According to PET-OMAD-S (machine-learned potential), Ir₂PtRuSi₈ (space group P2/m, #10) (at 2.5 GPa) has a cell volume per atom of 15 Å³/atom.
At the LDA+SOC level, ZrHfS₂Se₂ (space group P3m1, #156) (+2.4% biaxial strain in the (0001) plane) shows an average electron effective mass of 0.57 m0.
According to r2SCAN, ZnMgSi₂O₆ (space group C2/c, #15) has a cell volume per atom of 11 Å³/atom.
According to PBE+D3(BJ), Sb₈Te₃Se₉ (space group Pm, #6) has a computed minimum direct energy gap of 0.562 eV.